First-principles data

Task: estimate the r2SCAN result for LiSrTa₂O₆(OH) [Ama2].
Answer: refractive index for light polarized along the a axis 2.057, index of refraction for b-polarized light 2.059 and n (E ∥ c) 1.912

Task: estimate the r2SCAN result for CuZnF₆ (copper zinc fluoride) [R-3] (at T = 300 K).
Answer: median free path ℓ of the phonons that carry heat 19 nm, median vg (heat carriers) 3.0 km/s and median lifetime of heat-carrying phonons 6.1 ps